First-principles data

Fm-3m NbN(100) on Pnma SrH2(001) was studied in r2SCAN+rVV10 with HSE06 band edges (remark: this method failed a lab check: a barrier's change between two metals on one substrate), where its n-type barrier height equals 0.521 eV and its p-type barrier height equals 3.69 eV.

Within r2SCAN, CuZn on amorphous SiO2 (remark: a learned potential made the glass) is found to have an effective work function of 4.15 eV, a work function of the separated electrode of 4.42 eV and a work of separation W_sep without relaxation of 0.240 J/m^2.

Fm-3m NbN(100) on R-3 Te4O9(0001) was studied in r2SCAN+rVV10, where its d_min (film–substrate) equals 1.83 Å and its dipole-induced potential shift at the interface equals -1.28 eV.

Within r2SCAN+rVV10, Pmmn CuTe(001)/R-3m CsICl₂(01-12) (remark: this method failed a lab check: work of separation) is found to have a work per unit area to separate the interface into two free surfaces of 0.172 J/m^2.

Within r2SCAN, B in Ag at 600 K is found to have a free energy of solute segregation to grain boundaries of -0.347 eV, a ΔE_seg (deepest site) of -0.742 eV and a volume increase per atom of solute in solid solution of 11.0 Å^3.

Within r2SCAN+rVV10, Fm-3m RbCl(100)/Fm-3m PbTe(100) is found to have a work per unit area to separate the interface into two free surfaces of 0.352 J/m^2, a d_min (film–substrate) of 3.43 Å and a dipole-induced potential shift at the interface of -0.913 eV.

Within r2SCAN+rVV10 with HSE06 band edges, the P2₁3 RuSi(110)/Pbam PbZrO₃(100) heterojunction is found to have a barrier height for holes going from RuSi to PbZrO₃ of 1.26 eV and a barrier height for electrons going from PbZrO₃ to RuSi of -1.58 eV.

Within HSE06+SOC, In₀.₆₂₅Ga₀.₃₇₅As/In₀.₆₂₅Al₀.₃₇₅As, coherently strained to (001)-oriented In₀.₆₂₅Ga₀.₃₇₅As is found to have a barrier height for electrons going from In₀.₆₂₅Ga₀.₃₇₅As to In₀.₆₂₅Al₀.₃₇₅As of 0.431 eV, a barrier height for holes going from In₀.₆₂₅Ga₀.₃₇₅As to In₀.₆₂₅Al₀.₃₇₅As of 0.184 eV, a theoretical Eg(In₀.₆₂₅Ga₀.₃₇₅As) of 0.520 eV and a theoretical Eg(In₀.₆₂₅Al₀.₃₇₅As) of 1.14 eV.